Simulation summary

| compound | system | method | remark | most stable charge state over the full Si bandgap [e] |
|---|---|---|---|---|
| Ti on Si's site near the interface of SiO2 on Si(001) (model 3) | 1.6 Å into the amorphous SiO2 from interface 2, at a site bonded to 4 O | r2SCAN meta-GGA | one site in one model; shallow levels aren't counted | 0.00 |